Simulation summary

ZB indium phosphide, hydrogen interstitial, charge 0, spin 1/2, about C3v symmetry, nucleus: H with 1 P at 1.46 Å, part of the defect, 4.48 Å from the atom with the most spin
functional: hybrid DFT (HSE06)
remark: this charge is never the stable one
isotropic hyperfine constant a of the ¹H nucleus: 232 MHz
¹H anisotropic hyperfine constant b (A∥ = a + 2b): 0.56 MHz
spin density integrated over the atom's Voronoi cell: 0.115 electrons
atomic s spin population ρs (PAW sphere): 0.059 electrons
site-projected net spin of p character (PAW sphere): -0.001 electrons

BN (F-43m), S on N's site next to interstitial H, charge +1, spin 1/2, about Cs symmetry, nucleus: H with 1 N at 1.03 Å and 1 B at 1.34 Å, part of the defect, 1.34 Å from the atom with the most spin
functional: DD-PBE0 on HSE06 geometries
remark: this charge is never the stable one
isotropic hyperfine constant a of the ¹H nucleus: -30.3 MHz
¹H anisotropic hyperfine constant b (A∥ = a + 2b): 53.1 MHz
spin density integrated over the atom's Voronoi cell: 0.135 electrons

2H-aluminum nitride, titanium-hydrogen pair (Ti_{Al}–H_{i}), charge +1, spin 1/2, about Cs symmetry, nucleus: H with 1 N at 1.03 Å, part of the defect, 3.16 Å from the atom with the most spin
functional: hybrid DFT (HSE06)
remark: this charge is never the stable one
isotropic hyperfine constant a of the ¹H nucleus: -7.95 MHz
¹H anisotropic hyperfine constant b (A∥ = a + 2b): 2.49 MHz
spin density integrated over the atom's Voronoi cell: 0.006 electrons
atomic s spin population ρs (PAW sphere): -0.002 electrons
site-projected net spin of p character (PAW sphere): 0.001 electrons